1. amorphous In-Ga mixed oxide with a molar In-to-Ga ratio of 1:5, O atom (bonded to 1 In and 2 Ga; 2.14 Å from the defect) at interstitial H (charge -1; as a hydroxyl; nearest metals Ga at 2.2 Å, Ga at 2.3 Å, Ga at 2.3 Å, Ga at 2.6 Å and Ga at 2.7 Å): LAK on r²SCAN geometries (remark: such values missed their lab check; a learned potential made the glass; metals trap two of the electrons, and in HSE06 such forms are almost never as stable as charge +1; includes a lasting rearrangement of the glass) ¹⁷O NMR quadrupolar coupling parameter C_Q 5.94 MHz
2. hydroxylated (111)-oriented slab of bixbyite In2O3 with 3.4 bridged OH groups per nm², O atom (in C5H7O2; bonded to C, and to In of the surface; one of 2 alike) of reacted acetylacetone (enol) (split into C5H7O2 (on In) and H (on O)), adsorbed at a surface density of 0.56 × 10¹⁴ per cm²: PBEsol ΔSCF on r²SCAN+rVV10 geometries (remark: not checked against measurements; other products may be lower) shift in oxygen 1s binding energy from that of oxygen bonded to carbon in acetylacetone vapor -1.42 eV
3. β-Si3N4(0001) with 6.0 NH2 and 6.0 NH per nm², etch step (*N)2(*NH)SiBr + HF(g) → (*N)2(*NH)SiF + HBr(g) (HF replacing Br), 1.50 nm² cell: r²SCAN+rVV10 ΔE_ZPE, adsorbed reactant to TS -0.02 eV
4. bare C54-TiSi2(001), surface Ti atom (bonded to H and 8 Si, and to Si of the adsorbate; level with the adsorbate-free surface's top heavy atom) beside intact adsorbed SiH2, coverage 0.64 per nm²: r²SCAN ΔSCF on r²SCAN+rVV10 geometries (remark: its lab check passed, but had no case like this; the thin slab distorts; the surface is metastable, as it has a lower form; its calibration, in a metal, may not carry over) Ti 2p3/2 BE (vs. EF, one-point calibration to experiment) 453.77 eV
5. amorphous 3:2:1 indium-gallium-zinc oxide, O atom (bonded to 2 In and 2 Zn; to 3 In and 2 Zn without the defect; 3.49 Å from the defect) at an O vacancy holding two H (charge +2; as one H on metal and a hydroxyl; the missing O was bonded to 2 In and 1 Ga; nearest metals In at 2.0 Å, In at 2.1 Å, Ga at 2.8 Å, Ga at 3.0 Å and Ga at 3.4 Å): r2SCAN (remark: not checked against measurements; a learned potential made the glass; without the cell's charged background, about 0.2 eV higher per unit of positive charge; with the core hole its sign may differ) initial-state O 1s core-level binding energy shift relative to the O average in the defect-free film -0.64 eV, initial-state O 1s core-level binding energy shift relative to the same atom in the defect-free structure -0.21 eV
6. the reaction Ni(tmeda)(C2H5)Cl* + H* → Ni(tmeda)Cl* + C2H6* on Al-terminated NiAl(100), tmeda: tetramethylethylenediamine: harmonic transition-state theory on optB88-vdW//rev-vdW-DF2 (remark: the same calculation in rev-vdW-DF2 missed its lab check on barriers; a bond is so stretched that an adsorbate may be little more than its pieces; a pose with a barely broken bond is lower; an earlier saddle may be higher) base-10 logarithm of the per-site forward rate constant in s⁻¹ at 200 °C and unit coverages 13.0, base-10 logarithm of the per-site forward rate constant in s⁻¹ at 300 °C and unit coverages 13.1, base-10 logarithm of the per-site forward rate constant in s⁻¹ at 400 °C and unit coverages 13.1
7. monoclinic ZrO2 [No. 14], Sc-N pair (Sc(Zr)–N(O)), charge +1, spin 1/2, on the O site with 3 Zr at a mean 2.09 Å, about C1 symmetry, nucleus: O with 2 Zr at 2.03 to 2.12 Å and 1 Sc at 2.12 Å, 2.65 Å from the atom with the most spin: DD-PBE0 on HSE06 geometries isotropic ¹⁷O hyperfine constant A_iso -4.50 MHz, axial component of the ¹⁷O hyperfine tensor, (A∥ − A_iso)/2 -3.64 MHz, e²qQ/h for ¹⁷O 0.22 MHz, spin-up minus spin-down electron count in the atom's Voronoi cell 0.023 electrons
8. activated complex for fluorine diffusion into the silicon-terminated (011) face of IrSi, axes b < a < c, the most weakly bound atom of an adsorbed layer of 5.1 F atoms/nm² (4 per cell), with the others left on the surface, between its most stable site on the surface and that up to 2.15 Å deep: rev-vdW-DF2 F height above the topmost atoms of the clean surface -2.00 angstrom, minimum F–Si interatomic distance 1.96 angstrom, minimum F–Ir interatomic distance 2.32 angstrom, distance d_F–F to the nearest neighbouring F of the overlayer 5.17 angstrom, QTAIM charge of F -0.78 e
9. an extra Rh atom in amorphous TeO2, charge +1, mean over cells: r²SCAN+rVV10 on r²SCAN geometries (remark: not checked against measurements; a learned potential made the glass; a lower path may be missing) barrier to diffuse 10 Å from its lowest-energy site 2.49 eV
10. ligand redistribution AlH2F(g) + SiH4(g) → AlH3(g) + SiH3F(g): ωB97X-D3(BJ) ΔS of reaction at 1 bar and 298 K 0.1 J/(mol K), zero-point energy correction to the reaction enthalpy -1.9 kJ mol⁻¹
11. Cu transport along the coincidence interface of Rh(111) with α-Al2O3(0001), Al-terminated, commensurate 3:1 interface supercell, rotated 30°, Al2O3 strained -2.2%/-2.2%: PBEsol (remark: the same calculation in r2SCAN missed its lab check; an idealized interface; the cell's two interfaces act on each other across the thin layer) segregation energy relative to the most stable site in bulk Rh (negative = favourable) -0.32 eV
12. HF-induced Si–Si bond breaking in the water-solvated silicon model cluster Si(OH)3-Si(OH)3, with 3 extra explicit water molecules and 1 M etchant, via an associative route: LC-ωPBE-D3(BJ)/SMD//B3LYP-D4 (remark: this method missed its lab check; the change with temperature is unreliable) log10 of the Eyring rate constant per bond (s⁻¹) at 80 °C and 1 M etchant -3.8
13. ScF3(100) at its sixfold site, reaction Sc(CO)* + 3 F* → Sc vacancy + ScF3(CO)(g) at a top Sc atom (originally bonded to 6 F), 1.62 nm² cell: HSE06-D3(BJ)//r²SCAN+rVV10 (remark: not checked against measurements; a state may be metastable; includes a rearrangement of the surface; the vacancy's form may be peculiar to r2SCAN+rVV10) ΔE_des of the etch product 4.70 eV
14. zinc-blende InP [F-43m], interstitial Ni, charge +1, 1 unpaired electron: r²SCAN + T-matrix (remark: not checked against measurements; the defect's scattering is probably a little low; a charged defect's resonance can depend on the cell's size; leaves out scattering by the defect's spin or reorientation) lowest-lying phonon scattering resonance frequency, phase-shift derived, sharp or broad 2.8 THz
15. amorphous 2:1:3 indium-gallium-zinc oxide, H atom (neighbours In at 1.88 Å (which has 5 O), In at 2.20 Å (5 O); nearest O at 2.76 and 2.79 Å) at an O vacancy holding one H (charge -1; as H on metal; the missing O was bonded to 2 In, 1 Ga and 1 Zn; nearest metals In at 2.0 Å, In at 2.2 Å, Zn at 2.5 Å, Ga at 3.0 Å and Zn at 3.1 Å): r2SCAN (remark: such values missed their lab check, which had only other elements; a learned potential made the glass; metals trap two of the electrons, and in HSE06 such forms are almost never as stable as charge +1) C_Q (e²qQ/h) of ²H 0.046 MHz, asymmetry parameter η of the electric field gradient tensor 0.07
16. [Cu(NH3)2(H2O)4]3+ cation in aqueous media, spin-1 octahedral complex: ωB97M-V/SMD//B3LYP-D4 with 12 explicit outer waters total IAO charge of the explicit outer hydration shell 0.82 e
17. reaction Pt(CH3)3Cp(g) + (CH3)3CNH2(g) → Pt(s) + CH3C(CH2)NH2(g) + 9/2 C2H4(g): optB88-vdW//rev-vdW-DF2 (remark: this method missed its lab check, putting depositions too far uphill) electronic energy change of the reaction, ΔE 1.74 eV, Gibbs reaction energy at 200 °C, all gases at 1 bar each -1.10 eV, Gibbs reaction energy at 300 °C, all gases at 1 bar each -1.64 eV, Gibbs reaction energy at 400 °C, all gases at 1 bar each -2.17 eV
18. initially clean asymmetric-dimer Si(100)-p(2×2) with HCl added to a coverage of 6.8 × 10¹⁴ cm⁻², recoil ejection of H from the surface, 3.861 eV primary knock-on atom H, 1.87 Å deeper than the outermost atom, 1 H–Si bond to the slab, directed along the normal toward vacuum, 1.18 nm² cell, 0 K, one simulation: r²SCAN molecular dynamics ΔE_pot(t = 50.95 fs) 3.47 eV
19. reaction C2H5* → CH3CH* + H* on Al-terminated D023-ZrAl3(110): rev-vdW-DF2 dTS(C-H), breaking bond 1.69 angstrom, magnitude of the TS imaginary frequency with the slab atoms held fixed 1201 cm⁻¹, Bader charge on the adsorbate in the transition state (net) -1.42 e, ZPE(TS) − ZPE(reactant state) -0.17 eV
20. N substituting for O near the a-Al2O3/a-InGaZnO4 interface, 1.4 Å deep in the a-Al2O3 layer measured from interface 2, bonded to 3 Al: HISS (remark: one site in one model; the same calculation in HSE06 missed its lab check) 0/-1 trap level above the valence band edge of amorphous InGaZnO4 2.90 eV
21. anatase (TiO2), N-N pair (N(O)–N(O)), charge -1, spin 1/2, about C1 symmetry, nucleus: N with 3 Ti at 1.87 to 1.92 Å, part of the defect, 2.7 Å from the atom with the most spin: HSE06 (remark: this charge is never the stable one) isotropic ¹⁴N hfcc 9.19 MHz, ¹⁴N dipolar HFCC A_dip (A∥ = A_iso + 2A_dip) 5.23 MHz, ¹⁴N nuclear quadrupole coupling constant 1.79 MHz, ηQ 0.08, spin-up minus spin-down electron count in the atom's Voronoi cell 0.109 electrons, s-orbital spin population in the atom's PAW sphere 0.004 electrons
22. O vacancy with added H near the interface of amorphous SiO2 on β-Ga2O3(-201), at a depth of 1.0 Å inside the β-Ga2O3, measured from interface 1: HISS (remark: one site in one model; a metastable level in HSE06; the passivant doesn't stay bonded at the defect; the defect moves or rebonds away from this site; a nearby site is lower; a lower state of another sort isn't counted; includes a wider rearrangement of the stack; its depth differs with its charge; the same calculation in HSE06 missed its lab check) (+3/+2) defect level above EV of β-Ga2O3 3.34 eV
23. interstitial hydrogen near the Al2O3/Ge(001) heterointerface, 0.9 Å into the amorphous Al2O3 from interface 1, the upper (001) face of Ge against Al2O3, bonded to 1 O at charge +1, bonded to 1 O at charge -1: HSE06 (remark: one site in one model; includes a wider rearrangement of the stack; the H stays a proton, with its electrons on the stack's own atoms; this method missed its lab check) Fermi energy relative to the Ge VBM at which charge states +1 and -1 are equally stable 0.23 eV, trap depth below the Ge conduction band, +1/-1 transition 0.43 eV, +1/-1 trap level above the valence band edge of amorphous Al2O3 2.51 eV, energy from the +1/-1 transition level up to the amorphous Al2O3 CBM 2.93 eV
24. regular Hf-O bond near the interface of HfSiO4-covered Si(001), 1.4 Å into the amorphous HfSiO4 from interface 1, the upper (001) face of Si against HfSiO4, total charge 0, reaction: Hf-O + H2O → Hf-OH + H-O: r2SCAN (remark: one path at one site in one model; the bonds that change differ from those named; not checked against measurements) energy change from the isolated neutral site and gaseous H2O to the initial state -0.28 eV, saddle-point energy relative to the neutral site and H2O at infinite separation 1.45 eV, final-state energy, EFS, with the bare neutral site and H2O in the gas phase as the energy zero 0.94 eV